DFT results

DFT (r2SCAN) gives substitutional O on the Sb site at the Al-core 30° Shockley partial in aluminum antimonide (AlSb) in F-43m, No. 216 (Burgers vector 1/6⟨112⟩, line along ⟨110⟩, glide plane (111), core structure: glide set, with its core atoms paired along the line, one defect per 17.5 Å of line) a shortest interatomic distance to O at the core in charge state +1 of 1.86 angstrom, a net atomic charge of O at the dislocation core from Löwdin population analysis, charge state +1 of -0.81 e, a lowest-energy site to core center distance (q = +1) of 3.0 angstrom and a ΔV/V (Voronoi) of its most favorable site in the clean core (q = +1) of 0.3 %. DFT (r2SCAN) gives interstitial O atom at an edge-type threading dislocation (a-type) in gallium nitride (GaN) in P63mc, No. 186 (Burgers vector 1/3⟨11-20⟩, line along [0001], glide plane (1-100), core structure: 8 ring, one defect per 10.4 Å of line) a shortest interatomic distance to O at the core in charge state 0 of 1.84 angstrom, a net atomic charge of O at the dislocation core from Löwdin population analysis, charge state 0 of -0.70 e, a lowest-energy site to core center distance (q = 0) of 3.1 angstrom and a ΔV/V (Voronoi) of its most favorable site in the clean core (q = 0) of -1.7 %. DFT (r2SCAN) predicts that O on Sb's site at the Ga core of the 30° Shockley partial in GaSb in F-43m (Burgers vector 1/6⟨112⟩, line along ⟨110⟩, glide plane (111), core structure: glide set, with its core atoms paired along the line, one defect per 17.3 Å of line) has a nearest-neighbor distance of O in bulk, q = -1 of 1.96 angstrom and a Löwdin charge of O in the bulk, charge state -1 of -0.68 e.